With GGA-PBEsol, we obtain for substitutional boron on the indium site in cubic In2O3 (C2-symmetric In site, charge +2, B relaxed off the site) a distance r(B–O) to the nearest O (counting atoms neighbouring B or its initial position) of 1.46 Å, a B–O stretching force constant for the nearest O among the neighbors of B and of its initial site of 12.9 eV/Å², a 2nd shortest B–O distance, counting neighbors of B and of its unrelaxed position of 1.49 Å, a longitudinal force constant between B and the 2nd nearest of the O atoms neighboring it or its starting site of 11.3 eV/Å², a B–O distance for the 3rd nearest O atom among the neighbors of B and of its initial site of 1.52 Å and a stretching constant k(B–O) for the 3rd nearest O among atoms neighboring B or its starting site of 6.3 eV/Å².